| Formula | Space group | Case | Theory | Remark | Result |
|---|---|---|---|---|---|
| amorphous SiO2 with 4.1×10¹⁴ OH/cm² | - | reaction O-[C5H13O2Si]* + HfCl4 → O-HfCl3* + [C5H13O2Si]Cl at a full inhibitor layer of trimethoxy(propyl)silane (bound by Si(nPr)(OMe)3 + H* → SiC5H13O2* + CH4O; 2.8 per nm²), 1.45 nm² surface unit cell, gas-phase pressure of 10 Pa | transition-state theory on rev-vdW-DF2//r2SCAN+rVV10 | not checked against measurements; one patch of a glass that a learned potential made; the slab has a lower form; with estimated vibrations | decadic logarithm of the rate coefficient in s⁻¹ for reaction out of the adsorbed state at 250 °C -14.2 |
| V_O centre in the near-interface region of Al2O3 on cation-terminated In0.5Ga0.5As(001) | - | 0.8 Å into the amorphous Al2O3 from interface 2, the lower cation-terminated (001) face of In0.5Ga0.5As against Al2O3, at a site bonded to 1 Al + 1 Ga + 1 In | HSE06 | one site in one model; shallow levels aren't counted; includes a wider rearrangement of the stack; a lower structure may be missing | stable charge state at the VBM of In0.5Ga0.5As 2 e; stable charge q at the In0.5Ga0.5As conduction-band edge Fermi level position 0.00 e |
| the reaction CH3CH* → CH2CH* + H* on W(110) | - | - | RPBE//rev-vdW-DF2 | - | reaction barrier measured from the adsorbed reactant 0.21 eV |
| amorphous InGaZnO4 (cooled at 3 K/ps) | - | Ga atom (bonded to 4 O; 2.40 Å from the defect) at interstitial H (charge -1; as a hydroxyl; nearest metals Ga at 2.4 Å, Zn at 2.6 Å, Ga at 2.6 Å, In at 2.7 Å and In at 2.9 Å) | r2SCAN | not checked against measurements; a learned potential made the glass; metals trap two of the electrons, and in HSE06 such forms are almost never as stable as charge +1; includes a lasting rearrangement of the glass; without the cell's charged background, about 0.2 eV higher per unit of positive charge; with the core hole its sign may differ | Ga 1s XPS binding energy shift (initial-state approximation) referenced to the mean of all Ga sites in the defect-free film 0.02 eV; initial-state Ga 1s core-level shift (CLS) from the same atom's binding energy in the pristine structure 0.01 eV |
| clean molybdenum (110) surface | - | reaction MoO2Cl2 → MoO2Cl* + Cl* at a full inhibitor layer of (diethylamino)trimethylsilane (bound by SiMe3(NEt2) → C4H10N* + SiC3H9*; 1.3 per nm²), less one molecule per cell,, 1.54 nm² supercell | r2SCAN+rVV10 | not checked against measurements | ΔEr for forming the adsorbed products from the non-interacting reactants -5.83 eV |
| monoclinic hafnia | - | F–N defect pair (F_O–N_i), minimum-energy configuration at every charge state | DD-r2SCAN | not checked against measurements | lowest eigenvalue of the elastic dipole tensor in charge state 0 (positive for lattice expansion) 2.6 eV; intermediate principal elastic dipole component, charge 0 (sign convention: positive = expansive) 8.8 eV; maximum eigenvalue of the elastic dipole tensor Pij for q = 0 (positive = expansive) 11.4 eV |
| adsorbed Au cluster of size n = 2 on Ag(111) | - | no chemical reaction with the support | PBEsol | the same calculation in r2SCAN+rVV10 missed its lab check | energy of the heaped or upright form less the flat-lying form 1.26 eV |
| Cu2O | Pn-3m | N on O's site, in its lowest form at each charge | DD-r2SCAN | not checked against measurements | V_rel (q = +1, EF = VBM) -1.4 Å3; relaxation volume ΔV_rel of the +1 charge state, Fermi energy at the conduction band edge 1.9 Å3 |
| polar orthorhombic (Pca21) Hf0.5Zr0.5O2 with Sb on 18.8% of the cation sites and compensating vacancies on 4.69% of the O sites | - | stress-free, one quasi-random Hf13Zr13Sb6O61 cell | LDA | not checked against measurements; uncertain, as one strain is very soft | Hill average of the bulk modulus, KH 179 GPa; shear modulus G (VRH) 86 GPa |
| the aqueous cleavage of the Ge-Ge bond of GeH2(GeH3)-GeH3 (a cluster model of germanium) by HF2⁻ | - | 3 further explicit waters, etchant at 1 mol/L, direct path with no adduct | r2SCAN-D4/SMD//B3LYP-D4 | this method missed its lab check; the change with temperature is unreliable; a lower path may exist; ωB97M-V's barriers for Ge and SiGe are far above those from measured etch rates | log₁₀(k_TST/s⁻¹) per bond (80 °C, [etchant] = 1 M) -9.8 |
| polar orthorhombic (Pca21) HfO2 with In on 6.25% of the cation sites and Ta on 6.25% of the cation sites | - | no applied stress, one SQS realization with cell contents Hf28In2Ta2O64 | LDA | not checked against measurements | tr(ε∞)/3 5.22 |
| rock-salt Al0.67Sc0.33N with 12.5% of the cations replaced by Mg and 4.17% of the N atoms removed for charge neutrality | - | no applied stress, one SQS realization with cell contents Al26Sc16Mg6N46 | LDA | the same calculation in r2SCAN+rVV10 missed its lab check | energy referenced to the wurtzite polymorph -71.5 meV per formula unit |
| O-vacancy defect near the interface of an amorphous Al2O3 film on amorphous InGaZnO4 | - | 5.1 Å into the amorphous Al2O3 from interface 1, total charge +2, reaction: H in the O vacancy + H on a nearby anion → the vacancy + H2 | r2SCAN | one path at one site in one model; only H's modes are counted; not checked against measurements | zero-point energy of the transition state minus that of the reactant state, with hydrogen -0.124 eV; forward-barrier shift from zero-point motion with deuterium -0.088 eV; ΔZPE of the reverse barrier with hydrogen -0.028 eV; zero-point energy correction to the reverse barrier for deuterium -0.020 eV; zero-point energy correction to the reaction energy, with hydrogen -0.097 eV; ΔE_ZPE (reaction, D) -0.069 eV |
| β-Si3N4(0001) with 6.0 NH2 and 6.0 NH per nm² | - | etch step (*N)2(*NH)HfF + HF(g) → (*N)2HfF2···*NH2 (HF adding across the Hf-N back bond (to *NH); Hf in place of the reacting Si atom; the site also has a dative bond to *NH), 1.50 nm² cell | r2SCAN+rVV10 | - | Δμ⊥ per cell (initial surface → adsorbed products, outward positive) -0.15 e Å |
| Si(110) slab with H atoms on the remaining surface sites | - | band of the bend of SiH bonded to three Si (4 modes per cell) at the reacting site before the step GeH3* → GeH* + H2(g) (at two bonded surface atoms (Si-GeH3 and Si-H)), cell area 1.3 nm² | PBEsol | not checked against measurements; rough, from few k-points | in-plane IR intensity per cell (x + y) 1000 km/mol |
| LuCuAs2 (lutetium copper arsenide) | #129 | - | r2SCAN | - | lattice parameter along the a axis 3.832 Å; unit cell dimension c 9.737 Å |